We ran PBEsol+DMFT on tetragonal WMo2Al (P42/mmc) and found that its long-time d-shell moment in the paramagnet (maximum over sites) is 0.047 μB, its largest instantaneous d-electron local moment is 1.750 μB and its quasiparticle mass renormalization is 1.068.